the gas-phase reaction Al(C2H5)3 → Al(C2H5) + CH3CH2CH2CH3 was studied in rev-vdW-DF2//PBE0-D3(BJ) (remark: not checked against measurements), where its reaction enthalpy ΔrH at T = 298 K equals 107.7 kJ/mol.